DFT results

Q: What does r²SCAN+rVV10 give for rhombohedral NiVF6 in R-3?
A: The volume is 11 Å³ per atom.